Relaxed structures from a DFT study of Mg on Ir's site at the 1/2⟨110⟩ 60° dislocation in Ir (Fm-3m)

They can include metastable forms and reference structures, such as a clean host or a free molecule. Learned potentials proposed many of the starting structures, and made any amorphous part.

The defect in the dipole's cell (Ir629Mg), relaxed in PBEsol with the first 426 atoms held:
630
Lattice="41.2196 0 -0.6772 1.2199 26.5685 0.7014 0 0 8.1259" pbc="T T T"
Ir 24.336 1.26 -0.314
Ir 26.027 3.374 -0.24
Ir 32.51 5.323 -0.163
Ir 27.737 5.492 -0.171
Ir 22.82 5.698 -0.175
Ir 40.429 3.069 -0.131
Ir 37.247 5.254 -0.142
Ir 34.148 7.5 -0.118
Ir 38.822 7.468 -0.115
Ir 29.502 7.641 -0.119
Ir 24.94 7.872 -0.109
Ir 20.484 8.04 -0.073
Ir 35.735 9.694 -0.085
Ir 40.367 9.702 -0.11
Ir 31.114 9.81 -0.072
Ir 26.536 10.019 -0.053
Ir 16.011 7.983 0.024
Ir 21.998 10.23 -0.01
Ir 28.119 12.183 -0.007
Ir 23.564 12.403 0.025
Ir 17.475 10.246 0.074
Ir 19.005 12.484 0.07
Ir 25.146 14.57 0.064
Ir 15.953 14.682 0.139
Ir 20.551 14.695 0.09
Ir 22.118 16.889 0.12
Ir 12.946 10.178 0.213
Ir 14.444 12.432 0.158
Ir 11.351 14.57 0.23
Ir 23.715 19.074 0.159
Ir 11.497 7.925 0.259
Ir 9.859 12.287 0.304
Ir 23.893 25.694 0.313
Ir 8.376 9.992 0.387
Ir 5.27 12.09 0.448
Ir 6.76 14.384 0.36
Ir 2.274 7.549 0.544
Ir 6.922 7.704 0.468
Ir 3.773 9.811 0.503
Ir 2.463 0.949 0.604
Ir 3.997 3.19 0.607
Ir 0.762 5.301 0.563
Ir 5.506 5.436 0.586
Ir 0.671 11.952 0.553
Ir 7.292 1.122 0.678
Ir 8.803 3.365 0.669
Ir 10.305 5.602 0.677
Ir 12.145 1.304 0.775
Ir 17.028 1.386 0.948
Ir 13.699 3.519 0.879
Ir 21.9 1.357 1.022
Ir 18.641 3.585 1.041
Ir 23.597 3.489 1.104
Ir 15.245 5.711 1.092
Ir 34.88 5.274 1.2
Ir 39.614 5.263 1.228
Ir 30.131 5.398 1.186
Ir 25.317 5.599 1.183
Ir 20.22 5.746 1.175
Ir 36.484 7.469 1.239
Ir 41.159 7.496 1.235
Ir 31.819 7.558 1.235
Ir 27.206 7.746 1.238
Ir 18.258 8.008 1.315
Ir 22.705 7.995 1.259
Ir 33.421 9.737 1.276
Ir 38.051 9.682 1.26
Ir 28.818 9.905 1.289
Ir 24.265 10.141 1.319
Ir 19.733 10.259 1.379
Ir 25.842 12.299 1.363
Ir 21.284 12.469 1.398
Ir 22.851 14.649 1.43
Ir 5.482 23.209 1.39
Ir 6.988 25.452 1.382
Ir 13.752 7.978 1.495
Ir 15.216 10.219 1.49
Ir 16.726 12.467 1.462
Ir 13.652 14.636 1.533
Ir 18.251 14.704 1.465
Ir 24.428 16.827 1.468
Ir 15.171 16.891 1.512
Ir 19.802 16.921 1.481
Ir 12.038 19.034 1.535
Ir 16.707 19.131 1.51
Ir 21.382 19.122 1.511
Ir 8.789 21.141 1.481
Ir 13.537 21.285 1.504
Ir 18.272 21.353 1.531
Ir 10.291 23.387 1.456
Ir 15.081 23.522 1.514
Ir 11.82 25.629 1.454
Ir 12.154 12.372 1.579
Ir 9.054 14.484 1.645
Ir 10.546 16.768 1.584
Ir 7.398 18.868 1.626
Ir 23.007 21.306 1.554
Ir 24.653 23.467 1.613
Ir 19.867 23.557 1.579
Ir 16.652 25.742 1.564
Ir 21.483 25.749 1.647
Ir 9.222 7.81 1.74
Ir 10.664 10.097 1.656
Ir 7.565 12.187 1.735
Ir 5.95 16.577 1.71
Ir 6.079 9.893 1.807
Ir 4.466 14.286 1.794
Ir 1.602 3.119 1.934
Ir 3.131 5.362 1.928
Ir 4.603 7.618 1.871
Ir 1.461 9.747 1.895
Ir 2.972 12.011 1.86
Ir 4.875 1.031 1.997
Ir 6.399 3.274 1.99
Ir 7.892 5.521 1.958
Ir 9.719 1.218 2.072
Ir 11.224 3.461 2.081
Ir 14.583 1.353 2.225
Ir 19.468 1.397 2.347
Ir 16.165 3.555 2.34
Ir 12.782 5.647 2.277
Ir 24.336 1.26 2.395
Ir 21.138 3.581 2.435
Ir 26.027 3.374 2.469
Ir 32.51 5.323 2.546
Ir 27.737 5.492 2.538
Ir 17.706 5.741 2.507
Ir 22.82 5.698 2.534
Ir 40.429 3.069 2.577
Ir 37.247 5.254 2.567
Ir 34.148 7.5 2.59
Ir 38.822 7.468 2.594
Ir 29.502 7.641 2.589
Ir 24.94 7.872 2.6
Ir 20.484 8.04 2.636
Ir 35.735 9.694 2.624
Ir 40.367 9.702 2.598
Ir 31.114 9.81 2.636
Ir 16.011 7.983 2.732
Ir 26.536 10.019 2.656
Ir 21.998 10.23 2.698
Ir 28.119 12.183 2.702
Ir 23.564 12.403 2.733
Ir 4.559 25.355 2.693
Ir 17.475 10.246 2.783
Ir 19.005 12.484 2.778
Ir 25.146 14.57 2.772
Ir 15.953 14.682 2.848
Ir 20.551 14.695 2.799
Ir 17.486 16.921 2.847
Ir 22.118 16.889 2.828
Ir 6.395 21.055 2.807
Ir 11.166 21.22 2.848
Ir 7.888 23.301 2.78
Ir 12.688 23.464 2.837
Ir 9.407 25.544 2.772
Ir 12.946 10.178 2.922
Ir 14.444 12.432 2.867
Ir 11.351 14.57 2.938
Ir 12.857 16.839 2.896
Ir 9.711 18.96 2.923
Ir 14.371 19.093 2.871
Ir 19.045 19.142 2.863
Ir 23.715 19.074 2.867
Ir 15.905 21.333 2.87
Ir 20.639 21.343 2.898
Ir 17.475 23.554 2.904
Ir 14.233 25.7 2.857
Ir 11.497 7.925 2.968
Ir 9.859 12.287 3.013
Ir 8.244 16.68 2.993
Ir 22.258 23.529 2.953
Ir 23.893 25.694 3.022
Ir 19.07 25.762 2.969
Ir 8.376 9.992 3.096
Ir 6.76 14.384 3.069
Ir 5.106 18.754 3.079
Ir 6.922 7.704 3.177
Ir 3.773 9.811 3.212
Ir 5.27 12.09 3.156
Ir 2.463 0.949 3.312
Ir 3.997 3.19 3.316
Ir 0.762 5.301 3.272
Ir 5.506 5.436 3.295
Ir 2.274 7.549 3.253
Ir 0.671 11.952 3.262
Ir 7.292 1.122 3.386
Ir 8.803 3.365 3.377
Ir 10.305 5.602 3.386
Ir 12.145 1.304 3.484
Ir 13.699 3.519 3.587
Ir 17.028 1.386 3.657
Ir 21.9 1.357 3.731
Ir 18.641 3.585 3.749
Ir 23.597 3.489 3.813
Ir 15.245 5.711 3.801
Ir 34.88 5.274 3.908
Ir 39.614 5.263 3.937
Ir 30.131 5.398 3.894
Ir 25.317 5.599 3.892
Ir 20.22 5.746 3.883
Ir 36.484 7.469 3.947
Ir 41.159 7.496 3.944
Ir 31.819 7.558 3.943
Ir 27.206 7.746 3.947
Ir 18.258 8.008 4.023
Ir 22.705 7.995 3.968
Ir 33.421 9.737 3.985
Ir 38.051 9.682 3.968
Ir 28.818 9.905 3.998
Ir 24.265 10.141 4.028
Ir 19.733 10.259 4.088
Ir 25.842 12.299 4.071
Ir 21.284 12.469 4.106
Ir 22.851 14.649 4.139
Ir 5.482 23.209 4.098
Ir 6.988 25.452 4.091
Ir 13.752 7.978 4.203
Ir 15.216 10.219 4.199
Ir 16.726 12.467 4.17
Ir 13.652 14.636 4.241
Ir 18.251 14.704 4.174
Ir 24.428 16.827 4.177
Ir 15.171 16.891 4.221
Ir 19.802 16.921 4.19
Ir 12.038 19.034 4.244
Ir 16.707 19.132 4.218
Ir 21.382 19.122 4.219
Ir 8.789 21.141 4.19
Ir 13.537 21.285 4.213
Ir 18.272 21.353 4.239
Ir 10.291 23.387 4.164
Ir 15.081 23.522 4.222
Ir 11.82 25.629 4.163
Ir 12.154 12.372 4.288
Ir 10.546 16.768 4.292
Ir 7.398 18.868 4.335
Ir 23.007 21.306 4.263
Ir 24.653 23.467 4.322
Ir 19.867 23.557 4.287
Ir 16.652 25.742 4.273
Ir 9.222 7.81 4.449
Ir 10.664 10.097 4.365
Ir 7.565 12.187 4.444
Ir 9.054 14.484 4.353
Ir 5.95 16.577 4.419
Ir 21.483 25.749 4.355
Ir 6.079 9.893 4.516
Ir 4.466 14.286 4.503
Ir 1.602 3.119 4.642
Ir 3.131 5.362 4.637
Ir 4.603 7.618 4.579
Ir 1.461 9.747 4.604
Ir 2.972 12.011 4.569
Ir 4.875 1.031 4.705
Ir 6.399 3.274 4.699
Ir 7.892 5.521 4.667
Ir 9.719 1.218 4.78
Ir 11.224 3.461 4.79
Ir 14.583 1.353 4.933
Ir 16.165 3.555 5.048
Ir 12.782 5.647 4.985
Ir 24.336 1.26 5.103
Ir 19.468 1.397 5.056
Ir 21.138 3.581 5.144
Ir 26.027 3.374 5.178
Ir 27.737 5.492 5.246
Ir 17.706 5.741 5.216
Ir 22.82 5.698 5.243
Ir 40.429 3.069 5.286
Ir 32.51 5.323 5.254
Ir 37.247 5.254 5.275
Ir 34.148 7.5 5.299
Ir 38.822 7.468 5.302
Ir 29.502 7.641 5.298
Ir 24.94 7.872 5.308
Ir 20.484 8.04 5.344
Ir 35.735 9.694 5.333
Ir 40.367 9.702 5.307
Ir 31.114 9.81 5.345
Ir 16.011 7.983 5.441
Ir 26.536 10.019 5.365
Ir 21.998 10.23 5.407
Ir 28.119 12.183 5.411
Ir 23.564 12.403 5.442
Ir 4.559 25.355 5.402
Ir 17.475 10.246 5.492
Ir 19.005 12.484 5.487
Ir 25.146 14.57 5.481
Ir 20.551 14.695 5.508
Ir 22.118 16.889 5.537
Ir 6.395 21.055 5.516
Ir 7.888 23.301 5.489
Ir 12.688 23.464 5.546
Ir 9.407 25.544 5.481
Ir 12.946 10.178 5.63
Ir 14.444 12.432 5.576
Ir 11.351 14.57 5.647
Ir 15.953 14.682 5.556
Ir 12.857 16.839 5.605
Ir 17.486 16.921 5.556
Ir 9.711 18.96 5.631
Ir 14.371 19.093 5.58
Ir 19.045 19.142 5.572
Ir 23.715 19.074 5.576
Ir 11.166 21.22 5.557
Ir 15.905 21.333 5.579
Ir 20.639 21.343 5.607
Ir 17.475 23.554 5.613
Ir 14.233 25.7 5.565
Ir 11.497 7.925 5.676
Ir 9.859 12.287 5.722
Ir 8.244 16.68 5.702
Ir 22.258 23.529 5.662
Ir 23.893 25.694 5.73
Ir 19.07 25.762 5.678
Ir 8.376 9.992 5.804
Ir 6.76 14.384 5.778
Ir 5.106 18.754 5.788
Ir 6.922 7.704 5.885
Ir 3.773 9.811 5.921
Ir 5.27 12.09 5.865
Ir 2.463 0.949 6.021
Ir 3.997 3.19 6.024
Ir 0.762 5.301 5.981
Ir 5.506 5.436 6.003
Ir 2.274 7.549 5.961
Ir 0.671 11.952 5.971
Ir 7.292 1.122 6.095
Ir 8.803 3.365 6.086
Ir 10.305 5.602 6.094
Ir 12.145 1.304 6.192
Ir 13.699 3.519 6.296
Ir 17.028 1.386 6.366
Ir 21.9 1.357 6.439
Ir 23.597 3.489 6.521
Ir 18.641 3.585 6.458
Ir 15.245 5.711 6.509
Ir 34.88 5.274 6.617
Ir 39.614 5.263 6.645
Ir 30.131 5.398 6.603
Ir 25.317 5.599 6.6
Ir 20.22 5.746 6.592
Ir 36.484 7.469 6.656
Ir 41.159 7.496 6.652
Ir 31.819 7.558 6.652
Ir 27.206 7.746 6.655
Ir 18.258 8.008 6.732
Ir 22.705 7.995 6.677
Ir 33.421 9.737 6.694
Ir 38.051 9.682 6.677
Ir 28.818 9.905 6.707
Ir 24.265 10.141 6.737
Ir 19.733 10.259 6.796
Ir 25.842 12.299 6.78
Ir 21.284 12.469 6.815
Ir 22.851 14.649 6.848
Ir 5.482 23.209 6.807
Ir 6.988 25.452 6.799
Ir 13.752 7.978 6.912
Ir 15.216 10.219 6.908
Ir 16.726 12.467 6.879
Ir 18.251 14.704 6.882
Ir 24.428 16.827 6.886
Ir 15.171 16.891 6.929
Ir 19.802 16.921 6.899
Ir 16.707 19.132 6.927
Ir 21.382 19.122 6.928
Ir 8.789 21.141 6.899
Ir 13.537 21.285 6.922
Ir 18.272 21.353 6.948
Ir 10.291 23.387 6.873
Ir 15.081 23.522 6.931
Ir 11.82 25.629 6.871
Ir 12.154 12.372 6.997
Ir 13.652 14.636 6.95
Ir 10.546 16.768 7.001
Ir 7.398 18.868 7.043
Ir 12.038 19.034 6.952
Ir 23.007 21.306 6.971
Ir 24.653 23.467 7.03
Ir 19.867 23.557 6.996
Ir 16.652 25.742 6.982
Ir 10.664 10.097 7.074
Ir 9.054 14.484 7.062
Ir 5.95 16.577 7.128
Ir 21.483 25.749 7.064
Ir 9.222 7.81 7.158
Ir 6.079 9.893 7.224
Ir 7.565 12.187 7.153
Ir 4.466 14.286 7.211
Ir 3.131 5.362 7.346
Ir 4.603 7.618 7.288
Ir 1.461 9.747 7.313
Ir 2.972 12.011 7.277
Ir 4.875 1.031 7.414
Ir 1.602 3.119 7.351
Ir 6.399 3.274 7.407
Ir 7.892 5.521 7.376
Ir 9.719 1.218 7.489
Ir 11.224 3.461 7.498
Ir 14.583 1.353 7.642
Ir 12.782 5.647 7.694
Ir 19.468 1.397 7.765
Ir 16.165 3.555 7.757
Ir 21.138 3.581 7.852
Ir 17.706 5.741 7.925
Ir 4.559 25.355 8.11
Ir 6.395 21.055 8.225
Ir 7.888 23.301 8.198
Ir 9.407 25.544 8.19
Ir 12.857 16.839 8.313
Ir 17.486 16.921 8.265
Ir 9.711 18.96 8.34
Ir 14.371 19.093 8.289
Ir 19.045 19.142 8.28
Ir 11.166 21.22 8.266
Ir 15.905 21.333 8.287
Ir 20.639 21.343 8.316
Ir 12.688 23.464 8.254
Ir 17.475 23.554 8.321
Ir 14.233 25.7 8.274
Ir 8.244 16.68 8.411
Ir 22.258 23.529 8.371
Ir 19.07 25.762 8.387
Ir 5.106 18.754 8.497
Ir 34.019 0.867 -0.259
Ir 29.191 1.04 -0.291
Ir 38.843 0.852 -0.19
Ir 35.643 3.056 -0.191
Ir 30.856 3.168 -0.222
Ir 37.292 11.9 -0.064
Ir 38.823 14.134 -0.055
Ir 40.337 16.378 -0.077
Ir 41.803 18.628 -0.058
Ir 32.692 11.983 -0.033
Ir 34.265 14.156 0.002
Ir 29.709 14.352 0.036
Ir 35.822 16.361 0.028
Ir 31.286 16.511 0.08
Ir 26.728 16.741 0.107
Ir 37.299 18.623 0.096
Ir 32.885 18.669 0.138
Ir 28.343 18.903 0.156
Mg 35.216 20.84 0.201
Ir 30.163 21.055 0.212
Ir 25.38 21.24 0.206
Ir 40.248 20.883 0.275
Ir 36.881 23.034 0.349
Ir 31.921 23.154 0.284
Ir 27.054 23.381 0.269
Ir 28.731 25.499 0.338
Ir 3.664 16.476 0.444
Ir 38.495 25.231 0.436
Ir 33.598 25.272 0.368
Ir 2.171 14.21 0.515
Ir 41.785 23.074 0.471
Ir 36.428 0.845 1.124
Ir 31.61 0.941 1.077
Ir 26.765 1.151 1.052
Ir 33.253 3.096 1.145
Ir 28.448 3.265 1.123
Ir 38.035 3.048 1.188
Ir 34.992 11.922 1.308
Ir 39.59 11.915 1.265
Ir 30.4 12.072 1.334
Ir 36.547 14.117 1.329
Ir 41.103 14.161 1.253
Ir 38.078 16.36 1.335
Ir 3.973 20.986 1.341
Ir 2.134 25.28 1.273
Ir 31.984 14.235 1.373
Ir 27.43 14.466 1.405
Ir 33.551 16.393 1.41
Ir 39.545 18.618 1.395
Ir 29.015 16.633 1.45
Ir 35.085 18.536 1.482
Ir 30.626 18.792 1.504
Ir 26.037 19 1.513
Ir 32.558 20.929 1.578
Ir 37.825 20.866 1.601
Ir 27.76 21.153 1.563
Ir 29.468 23.277 1.63
Ir 34.329 23.046 1.673
Ir 36.026 25.21 1.747
Ir 31.161 25.384 1.706
Ir 26.308 25.605 1.682
Ir 39.329 23.046 1.75
Ir 0.052 0.89 1.906
Ir 1.385 16.409 1.883
Ir 2.839 18.653 1.85
Ir 40.918 25.247 1.852
Ir 34.022 0.871 2.45
Ir 29.188 1.042 2.416
Ir 1.494 20.937 2.43
Ir 38.85 0.856 2.522
Ir 35.643 3.056 2.517
Ir 30.856 3.166 2.488
Ir 37.293 11.9 2.645
Ir 40.338 16.381 2.632
Ir 41.806 18.624 2.647
Ir 32.691 11.981 2.676
Ir 34.264 14.15 2.709
Ir 38.823 14.134 2.654
Ir 29.709 14.352 2.744
Ir 35.825 16.328 2.735
Ir 3.05 23.118 2.667
Ir 31.288 16.512 2.788
Ir 26.727 16.74 2.816
Ir 32.868 18.65 2.843
Ir 37.299 18.602 2.798
Ir 28.341 18.901 2.863
Ir 35.245 20.857 2.91
Ir 30.14 21.051 2.929
Ir 25.376 21.24 2.916
Ir 40.276 20.887 2.991
Ir 36.821 23.001 3.035
Ir 31.896 23.154 2.998
Ir 27.051 23.381 2.978
Ir 28.731 25.5 3.046
Ir 38.466 25.211 3.142
Ir 33.591 25.281 3.084
Ir 2.172 14.21 3.224
Ir 3.664 16.477 3.153
Ir 41.795 23.083 3.179
Ir 36.43 0.843 3.832
Ir 31.617 0.926 3.786
Ir 26.764 1.152 3.761
Ir 28.448 3.264 3.831
Ir 38.033 3.049 3.897
Ir 33.25 3.097 3.854
Ir 34.992 11.923 4.016
Ir 39.591 11.915 3.973
Ir 30.4 12.072 4.043
Ir 36.545 14.132 4.041
Ir 41.104 14.16 3.961
Ir 38.084 16.363 4.043
Ir 2.136 25.282 3.981
Ir 31.984 14.237 4.082
Ir 27.431 14.467 4.114
Ir 33.555 16.396 4.119
Ir 39.55 18.621 4.102
Ir 3.972 20.985 4.052
Ir 29.014 16.632 4.159
Ir 35.086 18.561 4.176
Ir 30.62 18.787 4.213
Ir 26.037 19 4.222
Ir 32.635 20.935 4.276
Ir 37.794 20.867 4.295
Ir 27.766 21.153 4.272
Ir 29.464 23.28 4.339
Ir 34.351 23.025 4.376
Ir 31.151 25.389 4.413
Ir 26.308 25.606 4.391
Ir 39.332 23.043 4.458
Ir 36.032 25.211 4.457
Ir 0.051 0.889 4.614
Ir 1.385 16.409 4.593
Ir 2.84 18.652 4.559
Ir 40.914 25.245 4.559
Ir 29.189 1.042 5.128
Ir 1.477 20.938 5.135
Ir 34.023 0.871 5.16
Ir 38.849 0.856 5.228
Ir 35.643 3.057 5.226
Ir 30.855 3.168 5.194
Ir 40.338 16.378 5.341
Ir 37.292 11.901 5.351
Ir 32.692 11.981 5.384
Ir 38.823 14.134 5.362
Ir 34.263 14.151 5.42
Ir 35.826 16.333 5.437
Ir 41.807 18.621 5.357
Ir 3.052 23.117 5.374
Ir 29.709 14.352 5.453
Ir 31.287 16.512 5.498
Ir 26.727 16.74 5.525
Ir 37.298 18.604 5.514
Ir 32.865 18.649 5.556
Ir 28.341 18.901 5.574
Ir 35.261 20.845 5.627
Ir 30.14 21.051 5.619
Ir 25.377 21.239 5.622
Ir 40.278 20.884 5.693
Ir 31.9 23.155 5.698
Ir 27.051 23.381 5.686
Ir 36.818 23.001 5.777
Ir 38.465 25.212 5.849
Ir 33.589 25.283 5.783
Ir 28.731 25.499 5.756
Ir 2.171 14.211 5.933
Ir 3.664 16.476 5.861
Ir 41.795 23.082 5.891
Ir 36.428 0.844 6.539
Ir 31.609 0.943 6.495
Ir 26.765 1.151 6.47
Ir 28.448 3.265 6.54
Ir 38.035 3.049 6.606
Ir 33.253 3.096 6.562
Ir 34.992 11.922 6.725
Ir 39.59 11.914 6.682
Ir 41.103 14.161 6.67
Ir 2.137 25.282 6.69
Ir 30.399 12.071 6.751
Ir 36.546 14.118 6.75
Ir 31.982 14.234 6.792
Ir 27.43 14.466 6.823
Ir 33.551 16.391 6.829
Ir 38.078 16.361 6.753
Ir 39.548 18.62 6.809
Ir 3.975 20.985 6.76
Ir 29.014 16.633 6.867
Ir 35.082 18.524 6.859
Ir 30.627 18.795 6.924
Ir 26.037 19 6.93
Ir 32.545 20.925 6.974
Ir 37.826 20.861 6.987
Ir 27.76 21.153 6.982
Ir 29.466 23.277 7.049
Ir 34.338 23.042 7.082
Ir 31.16 25.384 7.121
Ir 26.308 25.605 7.099
Ir 39.33 23.046 7.164
Ir 36.025 25.207 7.167
Ir 0.052 0.89 7.323
Ir 1.384 16.41 7.303
Ir 2.839 18.653 7.268
Ir 40.921 25.246 7.265
Ir 1.49 20.936 7.844
Ir 3.046 23.117 8.082
